With r2SCAN, we obtain for the Σ43 (335)[1-10] symmetric tilt grain boundary in bcc Ta (remark: not checked against measurements; a lower structure may exist; may depend on the cell's size) a W_sep (to plain, relaxed crystal faces) of 4.94 J/m2.